When BF2* dissociation to BF* + F* at the (100) surface of rhodium is calculated with RPBE//rev-vdW-DF2 (remark: not checked against measurements), the reaction energy (each species adsorbed separately) is 0.20 eV.

When the gas-phase ligand exchange TaHCl4 + SiH4 → TaH2Cl3 + SiH3Cl is calculated with ωB97X-D3(BJ), the Ta-Cl distance (reacting bond in the first reactant) is 2.27 Å, the Ta-Cl Mayer bond order (reacting bond in the first reactant) is 1.20, the Hirshfeld charge on the Ta in the first reactant is 0.58 e, the Si-H distance (reacting bond in the second reactant) is 1.48 Å, the Si-H Mayer bond order (reacting bond in the second reactant) is 0.96 and the Hirshfeld charge on the Si in the second reactant is 0.29 e.

We ran hybrid DFT (HSE06) on Pt adatom on freestanding monolayer 1T-ZrS2 (remark: at one charge the adatom has sunk in, nearly as a split interstitial; one charge is never the lowest in HSE06 (negative U); such values missed their lab check) and found that its transition level above valence band (+2/+1) is 0.50 eV, its transition level below conduction band (+2/+1) is 1.56 eV and its transition level relative to the vacuum level (+2/+1) is -6.61 eV.

We ran HISS + one-dimensional multiphonon theory with HSE06 coupling on an oxygen divacancy (VO–VO) in ZrHfO4 in #7 (first O site with 2 Hf and 2 Zr neighbours (average 2.19 Å), second O site with 2 Hf and 2 Zr neighbours (average 2.19 Å), total moment 0 μB in the 0 charge state and 1 μB in the -1 state, 0 state in a metastable structure) (remark: one charge is never the lowest (negative U); from an extrapolated curve; such values missed their lab check badly, and real capture can be far faster) and found that its direct multiphonon capture cross-section at 300 K (electron capture at charge 0) is 5.7e-15 cm².

We ran harmonic transition-state theory on r2SCAN+rVV10//rev-vdW-DF2 on the loss of the CH3CH(CH2)CH3 ligand from Al(CH3CH(CH2)CH3)Cl2* to form AlCl2* and CH3CH(CH2)CH3* on the Al-terminated (10-11) surface of Ni2Al3 (remark: the same calculation in rev-vdW-DF2 missed its lab check on barriers) and found that its log10 of the forward rate constant in s⁻¹ (200 °C) is 2.3, its log10 of the forward rate constant in s⁻¹ (300 °C) is 4.1, its log10 of the forward rate constant in s⁻¹ (400 °C) is 5.4, its log10 of the backward rate constant in s⁻¹ (300 °C, per site at unit coverages) is 6.4 and its log10 of the reaction probability per collision from the gas (300 °C) is 0.0.

We ran rev-vdW-DF2//r2SCAN+rVV10 on the reaction GeH4 → GeH3* + H* (dissociative adsorption) on bare Cu(111) facet (surface supercell of 0.88 nm²) (remark: not checked against measurements) and found that its adsorption energy before reaction (negative if bound) is -0.21 eV and its reaction energy (from the separated reactants to the product) is -0.77 eV.

When a substrate-free layer, 0.7 nm thick, parallel to the (110) plane of Nb in #229 (3 atomic planes, ordered array of 6.4 F adatoms per nm² on the upper surface) is calculated with DFT (r2SCAN), the relaxed interlayer spacing (layers 1 and 2 from the top) is 2.301 Å and the relaxed interlayer spacing (layers 2 and 3 from the top) is 2.274 Å.

When oxygen vacancy with 2 incorporated fluorine atoms near the interface of monoclinic HfO2(001) on amorphous SiO2 (m-HfO2 side of interface 2, defect-interface separation 0.8 Å) is calculated with hybrid DFT (HSE06) (remark: one site in one model; shallow levels aren't counted), the stable charge across the gap of monoclinic HfO2 is 0.00 e.

When the reaction In(OH)2(H2O)-OIn(OH)2(H2O) + HO2⁻ (aq, In-O cleavage, anion O-O bond kept, In2O3 cluster model) (3 additional explicit waters, etchant concentration 1 mol/L, via initial coordination of the entering group to the metal) is calculated with ωB97M-V/SMD//B3LYP-D4 (remark: this method missed its lab check; includes the metal's uptake of water; the metal may hold too few waters; forms with a further bridge, which can be much lower, were left out), the Gibbs energy of the reactant complex relative to the separated reactants (25 °C) is -80.4 kJ/mol, the Gibbs energy of the first transition state relative to the separated reactants (In-O forms, 25 °C) is -61.6 kJ/mol, the Gibbs energy of the first intermediate relative to the separated reactants (with the bond whole and a new group other than water on the metal, 25 °C) is -70.3 kJ/mol, the Gibbs energy of the third transition state relative to the separated reactants (In-O breaks, 25 °C) is -43.0 kJ/mol and the Gibbs energy of the product complex relative to the separated reactants (25 °C) is -50.0 kJ/mol.

We ran r2SCAN on HSE06 geometries on a chlorine–scandium defect pair (ClO–ScZr) in baddeleyite (ZrO2) (charge -1, spin 1/2, on the O site with 3 Zr at a mean 2.09 Å, about C1 symmetry, nucleus: O with 4 Zr at 2.11 to 2.30 Å, 2.11 Å from the atom with the most spin) and found that its quadrupole coupling eQVzz/h of ¹⁷O is -0.34 MHz and its net spin on the atom (in its Voronoi cell) is 0.068 electrons.

We ran collision-limit rate theory on CCSD(T)//ωB97X-D3(BJ) on the gas-phase protolysis ScCl3 + PH3 → Sc(PH2)Cl2 + HCl (remark: the same calculation in ωB97M-V missed its lab check on rates; no saddle was found, and the real rate may be far lower) and found that its log10 of an upper bound on the rate constant in cm³ molecule⁻¹ s⁻¹ (100 °C, high-pressure limit) is -30.3, its log10 of an upper bound on the rate constant in cm³ molecule⁻¹ s⁻¹ (200 °C, high-pressure limit) is -25.6, its log10 of an upper bound on the rate constant in cm³ molecule⁻¹ s⁻¹ (300 °C, high-pressure limit) is -22.5 and its log10 of an upper bound on the rate constant in cm³ molecule⁻¹ s⁻¹ (400 °C, high-pressure limit) is -20.4.

When gaseous TaCl4(NiPr2) (name: tetrachloro(diisopropylamido)tantalum) is calculated with ωB97X-D3(BJ), the largest Cl-Ta-N angle is 120 degrees.

When an O atom (bonded to 3 In and 1 Zn; to 2 In and 2 Zn without the defect; 3.85 Å from the defect) at interstitial H (charge -1; as H on metal; nearest metals Zn at 1.7 Å, Zn at 1.8 Å, Zn at 1.9 Å, Ga at 3.5 Å and In at 3.5 Å) in In-Ga-Zn oxide (amorphous, 2:1:3 metal atomic ratio) is calculated with DFT (r2SCAN) (remark: such values missed their lab check; a learned potential made the glass; usually not the lowest form at this charge; includes a lasting rearrangement of the glass), the quadrupole coupling C_Q of ¹⁷O is -2.51 MHz and the field-gradient asymmetry η is 0.46.

When the band of the O-H stretch of OH bonded to Hf (the highest in wavenumber of 3 such; one mode per cell) at the reacting site after the step O-Hf(C5H5)(OH)2* + H2O → O-Hf(OH)3* + CpH (earlier: HfCp(NMe2)3 binds at O-H and loses NMe2 as HNMe2, then H2O replaces the grafted group's NMe2 with OH, releasing HNMe2 (twice)) on OH-terminated α-cristobalite SiO2(101) with 4.9 single Si-OH groups per nm² (simulation cell of 1.6 nm²) is calculated with rev-vdW-DF2 (remark: the product may have lower forms), the mean length of the stretching bonds is 0.963 Å.

We ran RPBE on r2SCAN geometries on Nb_Ti substitutional defect in amorphous TiB2 (mean value over the sites sampled) (remark: not checked against measurements; a learned potential made the glass; sites were chosen for an easy hop of the host's atom) and found that its binding energy to a neighbouring Ti vacancy (positive if they attract) is 0.05 eV, its barrier to hop into a neighbouring Ti vacancy is 2.15 eV and its activation energy of the vacancy hop relative to Ti's own (barrier difference less binding) is 0.43 eV.

When oxygen vacancy with incorporated hydrogen near the interface between amorphous ZrO2 and the amorphous Al2O3 beneath it (within non-crystalline Al2O3, 1.9 Å from interface no. 1) is calculated with DFT (r2SCAN) (remark: one site in one model; a lower structure may be missing; the passivant doesn't stay bonded at the defect; includes a wider rearrangement of the stack; not checked against measurements), the binding energy (positive if bound) relative to interstitial H 4.7 Å into the amorphous Al2O3 (Fermi level at the VBM of amorphous ZrO2) is -0.10 eV and the binding energy (positive if bound) relative to interstitial H 4.7 Å into the amorphous Al2O3 (Fermi level at mid-gap of amorphous ZrO2) is -0.10 eV.